DFT results

When Ni on La's site in hexagonal La2O3 (P-3m1) (charge +1, spin 2, about Cs symmetry, nucleus: La with 7 O at 2.35 to 2.79 Å, 3.93 Å from the atom with the most spin, mean of 2 alike) is calculated with DD-PBE0 on HSE06 geometries (remark: hardly checked against measurements for such a metal; a lower, rearranged state exists; the isotropic part lacks core polarization), the isotropic part of the ¹³⁹La hyperfine tensor is 4.80 MHz and the b(¹³⁹La) (A∥ = a<sub>iso</sub> + 2b) is 0.98 MHz.
When the W<sub>Hf</sub>–La<sub>Hf</sub> complex in monoclinic hafnium dioxide (P2<sub>1</sub>/c, no. 14) (charge +2, spin 1/2, about C1 symmetry, nucleus: La with 7 O at 2.30 to 2.42 Å, part of the defect, 4.38 Å from the atom with the most spin) is calculated with DD-PBE0 on HSE06 geometries (remark: the isotropic part lacks core polarization), the isotropic part of the ¹³⁹La hyperfine tensor is 111 MHz and the b(¹³⁹La) (A∥ = a<sub>iso</sub> + 2b) is 36.2 MHz.